Calculated properties

formula & system & theory & remark & result \\
\hline
Si(100)-(2×1):H with one H on each dimer atom & etch step (*Si)2(*SiH)SiH + H2O(g) + H2O(g) → (*Si)2(*SiH)Si(OH) + H2(g) + H2O(g) (H2O replacing H, with a second H2O as the proton's relay), in-plane supercell area: 1.18 nm2 & rev-vdW-DF2//r²SCAN+rVV10 & not checked against measurements & E_coads of both molecules before reaction (negative if bound) -0.56 eV; net reaction energy including product desorption, relative to the separated reactants -0.58 eV; reaction energy to the adsorbed products, referenced to the separated reactants, excluding desorption -1.02 eV; combined desorption energy of the two gas-phase products 0.44 eV \\
α-cristobalite SiO2(101) surface with a single-silanol density of 4.9 nm⁻² & reaction O-SiH3* + H2O + H2O → O-SiH2(OH)* + H2 + H2O (co-reactant's ligand exchange; following O-H* + SiH3(NiPr2) → O-SiH3* + HNiPr2; the grafted Si is bonded to one O of the surface), 1.63 nm² simulation cell & ωB97M-V//r²SCAN+rVV10 & not checked against measurements & pre-reaction co-adsorption energy of both molecules, negative for binding -1.28 eV; overall reaction energy, from separated reactants to separated products -1.01 eV; reaction energy from separated reactants to separated products, best site found -1.34 eV; reaction energy to the adsorbed product state, referenced to the separated reactants, before desorption -1.71 eV; E_des (both gaseous products together) 0.70 eV \\
β-Si3N4(0001) with 6.0 OH and 6.0 NH per nm² & etch step (*N)2(*NH)Si(OH) + HF(g) + HF(g) → (*N)2SiF(OH)···*NH2 + HF(g) (HF adding across the Si-N back bond (to *NH), with a second HF as the proton's relay), 1.50 nm² cell & rev-vdW-DF2//r²SCAN+rVV10 & not checked against measurements; the surface is metastable, as it has a lower form & E_coads (both molecules before reaction, negative when bound) -1.11 eV; energy of the separated products relative to the separated reactants 0.42 eV; ΔE_rxn (separated reactants → separated products, best site found) 0.36 eV; E(adsorbed products) − E(separated reactants) -0.23 eV; energy required to desorb the volatile reaction product 0.65 eV \\
amorphous Si2N2O surface with 1.7 NH2/nm², 3.4 OH/nm² and 3.4 NH/nm² & etch step (*NH)2(*O)SiF + HF(g) + H2O(g) → (*NH)(*O)SiF2 + *NH2 + H2O(g) (HF breaking the Si-N back bond, with H2O as the proton's relay), 1.18 nm² cell, at the silicon atom that initially has bonds of 1.59 Å to fluorine, 1.64 Å to oxygen and 1.69 and 1.71 Å to nitrogen and loses the 1.71 Å bond & rev-vdW-DF2//r²SCAN+rVV10 & not checked against measurements; one patch of a glass that a learned potential made; one site of one small amorphous model; the surface is metastable, as it has a lower form & E_coads (both molecules before reaction, negative when bound) -1.13 eV \\
Ge(100)-(2×1), with one Cl on each dimer atom & etch step (*Ge)2(*GeCl)GeCl + H2O(g) + H2O(g) → (*Ge)2(*GeCl)Ge(OH) + HCl(g) + H2O(g) (H2O replacing Cl, with a second H2O as the proton's relay), 1.28 nm² cell & HSE06-D3(BJ)//r²SCAN+rVV10 & not checked against measurements & E_coads (both molecules before reaction, negative when bound) -0.92 eV; energy of the separated products relative to the separated reactants 0.63 eV; E(adsorbed products) − E(separated reactants) -0.13 eV; E_des (both gaseous products together) 0.77 eV \\
(100) surface of Si0.5Ge0.5 in the 2×1 reconstruction with one H at each end of every dimer & etch step (*Si)SiF3 + HF(g) + H2O(g) → *SiH + H2O(g) + SiF4(g) (HF breaking the last Si-Si back bond, with H2O as the proton's relay; once the site has reacted with 2 HF), 1.22 nm² cell, at the silicon atom that initially has bonds of 1.58, 1.59 and 1.59 Å to fluorine and 2.33 Å to silicon and loses the 2.33 Å bond & r²SCAN+rVV10 & not checked against measurements; one random arrangement of the alloy & E_coads (both molecules before reaction, negative when bound) -0.79 eV \\